Computed values

## Lu5Cu3O12 in P1
r2SCAN+U results
volume: 12 Å³ per atom